Computed values

[LDA] 0°-aligned MgCl2-on-PtS2 heterobilayer in the AbC AbC registry, bottom-up stacking notation, uppercase anions, strained into a commensurate 1×1 cell (remark: not checked against measurements): interlayer distance between facing atomic planes = 2.917 Å, electrostatic potential step Δφ across the slab (vacuum above minus below) = 268.7 mV, frequency of the shearing vibration between rigid layers = 21.0 cm^-1, wavenumber of the rigid-layer breathing mode = 35.1 cm^-1
[r2SCAN+rVV10] bilayer of H-WSTe (Te-W-S from the bottom) on H-WSTe (S-W-Te from the bottom) in AbA BaB stacking, registry given bottom first, anions in caps (remark: not checked against measurements): interlayer distance between facing atomic planes = 3.619 Å, frequency of the shearing vibration between rigid layers = 16.6 cm^-1, wavenumber of the rigid-layer breathing mode = 24.6 cm^-1
[rev-vdW-DF2] GaSe-type Ga2SSe bilayer in AbbA BaaB stacking with the layers facing each other through their S planes, each layer S-Ga-Ga-Se from the interface outward, registry given bottom first, anions in caps (remark: not checked against measurements; sensitive to the choice of valence shells): interlayer distance between facing atomic planes = 3.138 Å
[rev-vdW-DF2] a parallel bilayer of GaSe in AbbA BccB stacking, under a vertical pressure of 4 GPa, sites lettered from the bottom, anions in capitals (remark: not checked against measurements; sensitive to the choice of valence shells): interlayer distance between facing atomic planes = 2.751 Å
[LDA] parallel bilayer of H-WTe2 on PtS2 in AbC AbA stacking, bottom-up stacking notation, uppercase anions, strained into a commensurate 1×1 cell (remark: not checked against measurements): interlayer distance between facing atomic planes = 2.943 Å, electrostatic potential step Δφ across the slab (vacuum above minus below) = 476.6 mV, frequency of the shearing vibration between rigid layers = 19.1 cm^-1, wavenumber of the rigid-layer breathing mode = 22.7 cm^-1
[LDA] AcBbA BcCaB-stacked bilayer Al2Te3 (α-In2Se3 structure) with the tetrahedral sides facing each other, registry given bottom first, anions in caps (remark: not checked against measurements): interlayer distance between facing atomic planes = 3.367 Å, electrostatic potential step Δφ across the slab (vacuum above minus below) = -16.9 mV, frequency of the shearing vibration between rigid layers = 12.3 cm^-1, wavenumber of the rigid-layer breathing mode = 21.2 cm^-1, average electrostatic potential at the top-layer atoms relative to the bottom-layer atoms = -23.5 mV
[optB86b-vdW] stack of two WSSe monolayers with opposing dipoles (S-W-Se/Se-W-S) in the AbA BcB arrangement, P = 4 GPa along the layer normal, ABC notation starting at the bottom, uppercase for anion sites (remark: not checked against measurements; sensitive to the choice of valence shells): interlayer distance between facing atomic planes = 2.899 Å
[optB86b-vdW] AbA Ba-stacked BP on MoSSe, with the MoSSe atomic planes Se, Mo, S from the bottom up, bottom-up stacking notation, uppercase anions, strained into a commensurate 1×1 cell (remark: not checked against measurements; sensitive to the choice of valence shells): interlayer distance between facing atomic planes = 3.423 Å